[DFT (PBEsol)] (10-10) Pt2Al3 surface in P-3m1, 3.6 Å film: surface energy = 2.14 J/m²
[PBE+D4] (110) chalcopyrite copper indium sulfide surface, 5.9 Å film (remark: doubtful: it includes the strain energy of another functional's geometry): surface energy = 0.64 J/m²